With r²SCAN shifted to the HSE06 gap, we obtain for rubidium silver rhenium oxide (RbAgRe2O8) (C2/m) a refractive index in the long-wavelength limit of 1.90, a clamped-ion dielectric permittivity ε(∞) of 3.61, a n(589 nm) of 1.95, a Δn(λ → ∞) of 0.066, a Δn(589 nm) of 0.082 and an Abbe coefficient of 27.

With HSE, we obtain for VSiO(PO4)2 (P4/ncc) a calculated smallest direct gap of 4.32 eV.